DFT results

Q: What does rev-vdW-DF2//r2SCAN+rVV10 give for the reaction O-SiH3* + Me2NNH2 → O-SiH2(NHNMe2)* + H2 (co-reactant's ligand exchange; following O-H* + SiH3(NiPr2) → O-SiH3* + HNiPr2; the grafted Si is bonded to one O of the surface) on α-cristobalite SiO₂(101) with a single-silanol density of 4.9 nm⁻² (1.63 nm² supercell) (remark: not checked against measurements)?
A: The adsorption energy before reaction (negative if bound) is -0.91 eV, the reaction energy (from the separated reactants to the separated products) is -0.82 eV, the reaction energy (from the separated reactants to the separated products, at the best site found) is -1.18 eV, the reaction energy (from the separated reactants to the adsorbed products, before desorption) is -0.93 eV and the desorption energy of the gaseous product is 0.11 eV.

Q: What does rev-vdW-DF2//r2SCAN+rVV10 give for the reaction N-H* + VO(OiPr)3 → N-VO(OiPr)2* + iPrOH (first ligand exchange) on (0001) surface of β-Si₃N₄ covered by 6.0 NH₂ and 6.0 NH per nm² (1.50 nm² surface cell) (remark: not checked against measurements)?
A: The adsorption energy before reaction (negative if bound) is -0.81 eV, the reaction energy (from the separated reactants to the separated products) is -0.05 eV, the reaction energy (from the separated reactants to the adsorbed products, before desorption) is -0.43 eV and the desorption energy of the gaseous product is 0.38 eV.

Task: estimate the r2SCAN+rVV10 result for the reaction O-Sn(NMe2)3* + H2O → O-Sn(NMe2)2(OH)* + HNMe2 (co-reactant's ligand exchange; following O-H* + Sn(NMe2)4 → O-Sn(NMe2)3* + HNMe2; the grafted Sn is bonded to two O of the surface) on hydroxylated monoclinic HfO₂(-111) with 2.3×10¹⁴ cm⁻² terminal and 2.3×10¹⁴ cm⁻² bridging OH groups (1.31 nm² surface cell) (remark: not checked against measurements).
Answer: adsorption energy before reaction (negative if bound) -1.37 eV, reaction energy (from the separated reactants to the separated products) -0.43 eV, reaction energy (from the separated reactants to the adsorbed products, before desorption) -0.86 eV and desorption energy of the gaseous product 0.44 eV

Q: What does rev-vdW-DF2//r2SCAN+rVV10 give for the reaction SbH3(g) → SbH2* + H* (dissociative adsorption) at the two atoms of one dimer (bare Ge and bare Ge) on clean Ge(001)-2×1 (2.56 nm² cell) (remark: not checked against measurements)?
A: The adsorption energy before reaction (negative if bound) is -0.63 eV and the reaction energy (from the separated reactants to the product) is -1.59 eV.

Q: What does ωB97M-V//r2SCAN+rVV10 give for the etch step HF(g) → F (on 1 Ga) + H (on 1 P) (HF splitting its H-F bond, starting over Ga and P) on bare GaP(110) (1.25 nm² cell) (remark: not checked against measurements)?
A: The adsorption energy before reaction (negative if bound) is -0.59 eV, the reaction energy (from the separated reactants to the product) is -0.95 eV and the energy of the same dissociation (from the separated reactants to its lowest product found, which may be bonded otherwise than in the equation) is -1.19 eV.

Q: What does HSE06-D3(BJ)//r2SCAN+rVV10 give for the etch step (*Ge)2SiF2 + F2(g) → (*Ge)SiF3 + *GeF (F2 breaking the Si-Ge back bond; once the site has reacted with 1 F2) on Si0.5Ge0.5(100)-(2×1), with one F on each dimer atom (at a site where one Si atom starts bonded to F at 1.58, F at 1.59, Ge at 2.37, Ge at 2.37 Å, 1.22 nm² cell) (remark: not checked against measurements; one random arrangement of the alloy)?
A: The adsorption energy before reaction (negative if bound) is -0.04 eV.

Q: What does HSE06-D3(BJ)//r2SCAN+rVV10 give for the etch step (*Si)SiCl3 + H2O(g) → *SiH + SiCl3(OH)(g) (H2O breaking the last Si-Si back bond; once the site has reacted with 2 Cl2) on chlorine-passivated Si(100)-2×1 surface with one chlorine atom on each dimer atom (1.18 nm² surface cell) (remark: not checked against measurements; includes the strain of a crowded layer)?
A: The adsorption energy before reaction (negative if bound) is -0.11 eV.

Task: estimate the r2SCAN+rVV10 result for the ligand transfer F* + Hacac → acac* + HF, which hands acac to a top Ga atom (originally bonded to 3 N and 3 F) on GaN(0001), with three F for every four top Ga atoms (1.40 nm² cell) (remark: not checked against measurements; the polar slab has an unscreened field).
Answer: adsorption energy before reaction (negative if bound) -3.01 eV

Q: What does RPBE//r2SCAN+rVV10 give for the reaction O-H* + GaMe3 → O-GaMe2* + CH4 (first ligand exchange) on hydroxylated bixbyite In2O3(111), with 3.4 bridging OH per nm² (1.78 nm² cell) (remark: not checked against measurements)?
A: The adsorption energy before reaction (negative if bound) is 0.06 eV, the reaction energy (from the separated reactants to the separated products) is -0.77 eV, the reaction energy (from the separated reactants to the separated products, at the best site found) is -1.34 eV, the reaction energy (from the separated reactants to the adsorbed products, before desorption) is -0.67 eV and the desorption energy of the gaseous product is -0.10 eV.

Q: What does rev-vdW-DF2//r2SCAN+rVV10 give for the reaction InMe3 → InMe2* + Me* (dissociative adsorption) on InAs(110) surface without adsorbates (1.57 nm² surface cell) (remark: not checked against measurements)?
A: The adsorption energy before reaction (negative if bound) is -0.96 eV and the reaction energy (from the separated reactants to the product) is -1.21 eV.